DFT results

## CaPt2Ga2 [I4/mmm]
r2SCAN results
mean Bader charge on calcium atoms: 1.43 e
mean Bader charge on platinum atoms: -0.93 e
mean Bader charge on gallium atoms: 0.21 e

## MnRhVO6 [P-31c]
r2SCAN+U results
mean Bader charge on manganese atoms: 2.05 e
mean Bader charge on rhodium atoms: 1.51 e
mean Bader charge on vanadium atoms: 2.32 e
mean Bader charge on oxygen atoms: -0.98 e

## SrPdPtAl5 [Imm2]
r2SCAN results
mean Bader charge on strontium atoms: 1.37 e
mean Bader charge on palladium atoms: -3.54 e
mean Bader charge on platinum atoms: -4.21 e
mean Bader charge on aluminum atoms: 1.28 e

## TiAsTe [Immm]
r2SCAN results
mean Bader charge on titanium atoms: 1.43 e
mean Bader charge on arsenic atoms: -0.78 e
mean Bader charge on tellurium atoms: -0.65 e

## SrEu2Ti2O7 [I4/mmm, no. 139]
r2SCAN results
mean Bader charge on strontium atoms: 1.63 e
mean Bader charge on europium atoms: 1.68 e
mean Bader charge on titanium atoms: 2.26 e
mean Bader charge on oxygen atoms: -1.36 e

## V7W [R-3m, no. 166]
r2SCAN results
mean Bader charge on vanadium atoms: 0.19 e
mean Bader charge on tungsten atoms: -1.30 e

## Ca4In3Ge4 [C2/m, no. 12]
r2SCAN results
mean Bader charge on calcium atoms: 1.36 e
mean Bader charge on indium atoms: -0.15 e
mean Bader charge on germanium atoms: -1.25 e

## BiSc2RuO8 [Cmmm, no. 65]
r2SCAN results
mean Bader charge on bismuth atoms: 2.52 e
mean Bader charge on scandium atoms: 2.14 e
mean Bader charge on ruthenium atoms: 2.16 e
mean Bader charge on oxygen atoms: -1.12 e

## BaSeF6 [R-3m, no. 166]
r2SCAN results
mean Bader charge on barium atoms: 1.79 e
mean Bader charge on selenium atoms: 2.34 e
mean Bader charge on fluorine atoms: -0.69 e

## La6Bi2AsTe3 [C2/m, no. 12]
r2SCAN+rVV10 results
mean Bader charge on lanthanum atoms: 1.55 e
mean Bader charge on bismuth atoms: -1.61 e
mean Bader charge on arsenic atoms: -1.86 e
mean Bader charge on tellurium atoms: -1.40 e

## TiNbIrPt [Pmmm, no. 47]
r2SCAN results
mean Bader charge on titanium atoms: 1.41 e
mean Bader charge on niobium atoms: 1.17 e
mean Bader charge on iridium atoms: -1.24 e
mean Bader charge on platinum atoms: -1.34 e

## YAs3S6 [P2_1/m, no. 11]
r2SCAN+rVV10 results
mean Bader charge on yttrium atoms: 1.99 e
mean Bader charge on arsenic atoms: 0.92 e
mean Bader charge on sulfur atoms: -0.79 e

## potassium ferrate(V) [Pnma, no. 62]
r2SCAN+U results
mean Bader charge on potassium atoms: 0.85 e
mean Bader charge on iron atoms: 1.80 e
mean Bader charge on oxygen atoms: -1.09 e

## UOsB4 [Cmmm, no. 65]
r2SCAN results
mean Bader charge on uranium atoms: 1.73 e
mean Bader charge on osmium atoms: -0.09 e
mean Bader charge on boron atoms: -0.41 e

## Na3PbIn3Br8 [R-3m, no. 166]
r2SCAN+rVV10 results
mean Bader charge on sodium atoms: 0.87 e
mean Bader charge on lead atoms: 1.17 e
mean Bader charge on indium atoms: 0.73 e
mean Bader charge on bromine atoms: -0.75 e

## NaLiAg2I4 [I-4]
r2SCAN+rVV10 results
mean Bader charge on sodium atoms: 0.85 e
mean Bader charge on lithium atoms: 0.89 e
mean Bader charge on silver atoms: 0.34 e
mean Bader charge on iodine atoms: -0.61 e